Computed values

* amorphous gallium-zinc oxide (2:1 Ga:Zn), Ga atom (neighbours O at 1.80, 1.81, 1.86 and 1.89 Å; nearest metal Ga at 2.96 Å), sample 4, generated by quenching, no defect introduced: HSE06 ΔSCF on r²SCAN geometries (remark: not checked against measurements; a learned potential made the glass) core-level Ga 2p binding-energy shift (relative to its element's mean in the defect-free film) -0.03 eV
* amorphous multicomponent oxide with In, Ga and Zn cations in a mole ratio of 1:4:1, Ga atom (with a share of the trapped electrons; neighbours O at 1.91, 1.95 and 1.95 Å; nearest metal Ga at 2.48 Å; 4.45 Å from the defect) at an O vacancy holding one H (charge -1; as H on metal; the missing O was bonded to 1 In and 3 Ga; nearest metals Ga at 1.8 Å, Ga at 2.0 Å, In at 2.5 Å, Ga at 2.5 Å and Ga at 3.1 Å): r²SCAN ΔSCF (remark: not checked against measurements; a learned potential made the glass; metals trap two of the electrons, and in HSE06 such forms are almost never as stable as charge +1; without the cell's charged background, about 0.2 eV higher per unit of positive charge) core-level Ga 2p binding-energy shift (relative to its element's mean in the defect-free film) -0.60 eV
* amorphous In-Ga-Zn oxide (In:Ga:Zn = 2:3:1), Ga atom (neighbours O at 1.86, 1.91, 1.94 and 2.26 Å; H at 1.68 Å; nearest metal Zn at 3.02 Å; 1.68 Å from the defect) at an O vacancy with one H 5.5 Å away (charge +1; as H on metal; the missing O was bonded to 1 In and 2 Ga; the metals nearest to the vacant site are Ga at 1.8 Å, Ga at 2.1 Å, In at 2.3 Å, Ga at 2.8 Å and Ga at 3.3 Å): LAK ΔSCF on r²SCAN geometries (remark: not checked against measurements; a learned potential made the glass; without the cell's charged background, about 0.2 eV higher per unit of positive charge) core-level Ga 2p binding-energy shift (relative to its element's mean in the defect-free film) 0.45 eV
* amorphous In-Ga-Zn oxide (In:Ga:Zn = 1:1:2), Ga atom (with a share of the trapped electrons; neighbours O at 1.84, 1.90 and 2.03 Å; nearest metal Zn at 2.56 Å; 1.59 Å from the defect) at an O vacancy (charge 0; the missing O was bonded to 2 In, 1 Ga and 1 Zn; nearest metals Ga at 1.6 Å, In at 1.9 Å, Zn at 2.3 Å, In at 2.7 Å and Ga at 3.0 Å): r²SCAN ΔSCF (remark: not checked against measurements; a learned potential made the glass; includes a lasting rearrangement of the glass) core-level Ga 2p binding-energy shift (relative to its element's mean in the defect-free film) -0.50 eV